Calculated properties

Task: estimate the r²SCAN+rVV10 result for an N vacancy with added H near the interface of h-BN on monolayer MoS2 (1.8 Å into the h-BN from interface 1) (remark: one site in one model; its depth differs with its charge; this method missed its lab check).
Answer: equilibrium B-H bond length, charge state 0 1.194 Å, ωe of the B-H stretch, charge state 0 2564 1/cm, B-H stretching-mode wavenumber including anharmonicity, charge state 0 2456 1/cm, harmonic vibrational frequency of the B-D stretch, charge 0 1889 1/cm and anharmonic B-deuterium stretching vibrational frequency in the 0 charge state 1831 1/cm